a Ge dangling bond (backed by two Ge and one Si) near the interface of SiO2 on relaxed Si0.25Ge0.75(001), 0.5 Å into the Si0.25Ge0.75 from interface 2, total charge 0, reaction: Ge-H + H2O → Ge-OH + H2 by HISS (remark: one path at one site in one model; the products have a lower arrangement; not checked against measurements) => product-state energy referenced to the isolated neutral passivated defect and gaseous H$_{2}$O 0.99 eV
an As dangling bond (backed by two Ga and one As) near the interface of Al2O3 on As-terminated GaAs(001), 1.6 Å into the GaAs from interface 2, the lower As-terminated (001) face of GaAs against Al2O3, total charge 0, reaction: As-H + H2O → As-OH + H2 by r²SCAN+rVV10 (remark: one path at one site in one model; an end point may not be fully relaxed; not checked against measurements) => product-state energy referenced to the isolated neutral passivated defect and gaseous H$_{2}$O -0.37 eV